Calculated properties

r²SCAN+D3(BJ) run on trigonal RbLiGeF6(11-20) slab (space group #149), 10.4 Å slab finished: ionization energy = 7.2 eV
r²SCAN run on BaSiSe3 (space group C2/m), (001) surface, 21.3 Å film finished: ionization energy = 5.1 eV
PBEsol run on rhombohedral Ta6Fe7 (space group #166) finished: magnetic moment = 0.6 μ_B/atom
rVV10 run on ZrTiSnS6 (space group P3m1), Sc substituting for Ti, 1 in 4 finished: ΔE_sub = -0.7 eV
PBEsol run on monoclinic MgHgZn2Te3Se (space group #8) finished: average electron effective mass = 0.08 m_0
HSE06 run on tetragonal Ba2ZnAl7 (space group #115), neutral Al self-interstitial (Al_i), 40-atom simulation cell, with respect to the elemental phases (remark: doubtful: it includes the strain energy of another functional's geometry) finished: E_f = 1.5 eV
r²SCAN run on monoclinic Nb2TiVS6O2 (space group #12) finished: density of states within about 0.4 eV of the Fermi energy = 0.258 states/eV per atom, spin polarization ratio near the Fermi energy = 41.64 %, max. atomic spin moment ms = 1.748 μB
N12 run on tetragonal Ta2VSi2(100) slab (space group #127), 9.7 Å slab finished: density of states within about 0.2 eV of the Fermi energy = 0.771 states/eV per atom
r²SCAN run on monoclinic NiFe2Se4(001) slab (space group #12), 5.2 Å slab (remark: doubtful) finished: WF = 5.3 eV
r²SCAN+D3(BJ) run on Lu6TeO12 (space group R-3) finished: volume = 13 A^3/atom
PBEsol run on hexagonal Y3Ni2AuIn3(10-10) slab (space group #189), 13.0 Å slab finished: surface energy σ = 1.5 J m-2
LDA run on trigonal Cs2LiAlCl6 (space group #164), substitutional Sn impurity at the Al site (SnAl), 25% Sn substitution finished: M_tot per cell = 1.002 μB, max. atomic spin moment ms = 0.305 μB